Simulation summary

Q: What does PBE give for a (10-10) slab of sudburyite (palladium antimonide) [P6$_{3}$/mmc] (7.2-Å-thick slab)?
A: The average nearest-neighbor distance is 2.705 Å, the vertical distance between the film's topmost and bottommost nuclei is 5.635 Å and the closest atom–atom distance is 2.693 Å.